Calculated properties

HSE06 run on orthorhombic MgN₂Si, Ge incorporated on the N sublattice (site 2 of 2), on 1 of 16 sublattice sites finished: lattice constant a = 5.453 Å, lattice constant b = 6.514 Å, lattice constant c = 5.055 Å, mean distance from the doped site to its 2 nearest neighbours = 2.222 Å, change in volume per atom = 6.137 %
r2SCAN+D3(BJ) run on ordered VPtS₀.₅Se₃.₅ in No. 6, neutral Se vacancy (site 6 of 7), cell size N_atoms = 24 finished: density of states within about 0.4 eV of the Fermi level = 0.283 states/eV per atom, spin polarisation near the Fermi level = 32.15 %, net spin moment of the cell = 2 μB, largest spin moment on one atom = 1.277 μB
r2SCAN run on CMo₂ in No. 58, (110) surface, 10.4 Å thick finished: surface energy = 2.89 J/m²
r2SCAN run on HfP₂Y in No. 166 finished: volume = 20.0 Å³ per atom
PBEsol+D3(BJ) run on GaIn₂Se₃ in No. 12, Si incorporated on the In sublattice (next to 1 In and 3 Se), on 1 of 12 sublattice sites (remark: doubtful: it includes the strain energy of another functional's geometry) finished: substitution energy = 1.28 eV
HSE06 run on ordered Hf₃Zr₀.₅Ti₀.₅N in No. 225 finished: formation energy = -0.70 eV per atom
r2SCAN run on GeLu₂O₇Si in No. 8 finished: shear modulus (Hill average) = 60.77 GPa, Young's modulus (Hill average) = 160.5 GPa, energy of mixing from Lu2Si2O7 and Lu2Ge2O7 in the C2/m structure = 6.231 meV/atom, Poisson's ratio (Hill average) = 0.320, longitudinal speed of sound in a polycrystal = 5.963 km/s, transverse speed of sound in a polycrystal = 3.066 km/s
PBEsol+DMFT run on Mg₂NiO₃ in No. 164, (112̄0) surface, 6.0 Å thick finished: largest lasting moment of a d shell in the paramagnet = 1.901 μB, largest instantaneous moment of a d shell = 1.928 μB